[r2SCAN meta-GGA] Ca₂PtZn₆ (space group P3̄m1, #164): DOS at E_F = 0.37 per eV per atom
[r2SCAN meta-GGA] NbRhZn₂ (space group Pmmn, #59): mean atomic volume = 15 Å^3/atom